Q: What does DFT-PBEsol give for the (010) face of CoPdAs [Pnma, No. 62] (3.7 Å film) (remark: doubtful: it includes the strain energy of another functional's geometry)?
A: The surface energy is 1.64 J/m2.

Q: What does DFT-PBEsol give for a (110)-oriented slab of ZrSiO4 (about 9 Å thick)?
A: The electron affinity is 3.57 eV.

Q: What does DFT-PBE give for the (11-20) face of InGaPAs [R3m, No. 160] (8.3 Å film)?
A: The surface energy is 0.55 J/m2.

Q: What does DFT (LDA) give for a neutral W-on-Nb antisite in NbWSe4 [Pmmn] (24-atom cell) (remark: doubtful)?
A: The density of states within about 0.4 eV of the Fermi level is 0.381 states/eV per atom.

Q: What does DFT-HSE06 give for the (100) face of Si3Ge2Sn [Imm2, No. 44] (6.1 Å film, hydrogen-capped)?
A: The ionization potential is 5.02 eV.

Q: What does HSE06@PBE give for the (100) face of Ga2AlP3 [I-4m2, No. 119] (7.7 Å film)?
A: The ionization potential is 5.96 eV.

Task: estimate the RPBE result for a neutral Pd vacancy (site 3 of 3) in PtPd5Si3 [Cm] (27-atom cell, from the pure elements) (remark: doubtful: it includes the strain energy of another functional's geometry).
Answer: formation energy 1.17 eV

Q: What does DFT-PBE give for Bi incorporated on the Hf sublattice (BiHf) in a sheet of HfSSe (14.3% Bi)?
A: The height between the outermost atoms is 3.135 Å, the mean distance from the doped site to its 6 nearest neighbours is 2.856 Å and the change in area per atom is 2.263 %.

Q: What does r2SCAN+rVV10 give for an atomically thin sheet of 1T-SnSSe (1 layer) (remark: doubtful)?
A: The ionization potential is 6.66 eV.

Q: What does PBE+D3(BJ) give for an atomically thin sheet of α-MgCl2 [R-3m, No. 166] (1 layer)?
A: The formation energy is -1.97 eV/atom.

Task: estimate the DFT-PBE result for the (010) face of Ta2NbCN2 [Amm2, No. 38] (18.5 Å film).
Answer: surface energy 3.13 J/m2

Q: What does revPBE+D3(BJ) give for the (11-20) surface of SnGe3 [R3m] (6.4 Å film, hydrogen-capped)?
A: The electron affinity is 3.61 eV.